Calculated properties

ordered Hf0.5Zr0.5 (R-3m), (10-10)-oriented surface, 6.3-Å-thick slab | DFT-PBEsol | surface energy: 1.79 J/m²